Simulation summary

Calculations on the removal of one surface atom as HfCl4(g) on initially bare HfO₂(1̄11) (monoclinic phase) + 10.7 HCl/nm² adsorbed (1.31 nm² supercell) with HSE06//r2SCAN+rVV10 (remark: not checked against measurements; a rebuilt layer, which a real surface needn't reach; an upper bound) yield a lowest removal energy found among the sites, with any ligands supplied by the surface of 0.75 eV. Calculations on the removal of one surface atom as AlCl3(g) on initially pristine α-Al₂O₃(11̄02) after substitution of 2 Cl for each of 1.6 O atoms per nm² (1.22 nm² supercell) with HSE06//r2SCAN+rVV10 (remark: not checked against measurements; a rebuilt layer, which a real surface needn't reach; an upper bound) yield a lowest removal energy found among the sites, with any ligands supplied by the surface of 3.54 eV. Calculations on the removal of one surface atom as NF3(g) on F-adsorbed cubic TaN(100) (θ = 7.8 F/nm², initially adsorbate-free surface) (0.77 nm² supercell) with RPBE//r2SCAN+rVV10 (remark: not checked against measurements; an upper bound; r2SCAN+rVV10's magnetism here may be an artefact; the starting surface has a lower form) yield a lowest removal energy found among the sites, with any ligands supplied by the surface of 12.30 eV. With rev-vdW-DF2//r2SCAN+rVV10, we obtain for the removal of one surface atom as CCl(g) on Cl-covered diamond(100) at 7.9 Cl atoms/nm², starting from the clean (2×1) symmetric-dimer surface (1.01 nm² supercell) (remark: not checked against measurements; an upper bound; its electronic state is in doubt; r2SCAN+rVV10's magnetism here may be an artefact) a lowest removal energy found among the sites, with any ligands supplied by the surface of 8.20 eV. Calculations on the removal of one surface atom as WF5(g) on initially bare W(100), after adsorbing 30.0 F per nm² (0.80 nm² cell) with r2SCAN+rVV10 (remark: not checked against measurements; a rebuilt layer, which a real surface needn't reach; an upper bound; r2SCAN+rVV10's magnetism here may be an artefact) yield a lowest removal energy found among the sites, with any ligands supplied by the surface of 2.02 eV. Calculations on the removal of one surface atom as GeCl(g) on germanium (100)-(2×1) with a single hydrogen on each dimer atom, after 4.7 H per nm² are replaced by chlorine (1.28 nm² supercell) with HSE06//r2SCAN+rVV10 (remark: not checked against measurements; an upper bound) yield a lowest removal energy found among the sites, with any ligands supplied by the surface of 4.55 eV. With r2SCAN+rVV10, we obtain for the removal of one surface atom as InI(g) on I adsorbed on clean InP(110), coverage 4.1 nm⁻² (1.47 nm² supercell) (remark: not checked against measurements; a rebuilt layer, which a real surface needn't reach; an upper bound) a lowest removal energy found among the sites, with any ligands supplied by the surface of 3.30 eV. With HSE06//r2SCAN+rVV10, we obtain for the removal of one surface atom as SiS(g) on S-covered Si(100) at 3.4 S atoms/nm², starting from the clean p(2×2) buckled-dimer surface (1.18 nm² supercell) (remark: not checked against measurements; a rebuilt layer, which a real surface needn't reach; an upper bound) a lowest removal energy found among the sites, with any ligands supplied by the surface of 3.93 eV.